- FePtNi₆ [P4/mmm]: SevenNet-0 (machine-learned potential) VRH shear modulus G 57.38 GPa, Young's modulus (Voigt–Reuss–Hill average) 157.8 GPa, C11 254.7 GPa, C12 193.1 GPa, C13 191.9 GPa, C33 239.9 GPa
- Sr₂SnNbO₆ [P4/mmm]: MACE-MPA-0 (machine-learned potential) VRH shear modulus G 72.06 GPa, Young's modulus (Voigt–Reuss–Hill average) 182.9 GPa, C11 227.7 GPa, C12 106.4 GPa, C13 65.14 GPa, C33 259.8 GPa
- Sc3GaAlN5 [Cm]: MACE-MPA-0 (machine-learned potential) VRH shear modulus G 114.1 GPa, Young's modulus (Voigt–Reuss–Hill average) 286.6 GPa, ν (Hill average) 0.256, longitudinal sound velocity v_l (polycrystalline) 8.560 km s⁻¹, v_t (polycrystal) 4.905 km s⁻¹, θ_D^el 739.5 K
- TaCu [R-3m]: PET-OMat-S (machine-learned potential) VRH shear modulus G 28.06 GPa, Young's modulus (Voigt–Reuss–Hill average) 79.65 GPa, structural energy difference relative to the P63/mmc form -356.9 meV per atom, ν (Hill average) 0.419, longitudinal sound velocity v_l (polycrystalline) 3.935 km s⁻¹, v_t (polycrystal) 1.468 km s⁻¹
- L10 NiFe [P4/mmm]: EAM (force field) VRH shear modulus G 52.95 GPa, Young's modulus (Voigt–Reuss–Hill average) 140.9 GPa, C11 258.1 GPa, C12 34.39 GPa, C13 123.1 GPa, C33 171.1 GPa
- Ti₂NbCo₈Cu [Pmm2]: MACE-MPA-0 (machine-learned potential) VRH shear modulus G 72.70 GPa, Young's modulus (Voigt–Reuss–Hill average) 194.5 GPa, ν (Hill average) 0.338, longitudinal sound velocity v_l (polycrystalline) 6.059 km s⁻¹, v_t (polycrystal) 2.997 km s⁻¹, θ_D^el 433.1 K
- HfGeO4 [I41/a]: PET-MAD-S 1.6 (machine-learned potential) VRH shear modulus G 103.3 GPa, Young's modulus (Voigt–Reuss–Hill average) 270.5 GPa, C11 440.3 GPa, C12 181.2 GPa, C13 142.7 GPa, C33 342.6 GPa
- As₂STe₂ [R3m]: PET-OMAD-S+D3(BJ) (machine-learned potential) VRH shear modulus G 21.60 GPa, Young's modulus (Voigt–Reuss–Hill average) 57.71 GPa, C11 88.50 GPa, C12 46.84 GPa, C13 50.80 GPa, C33 62.43 GPa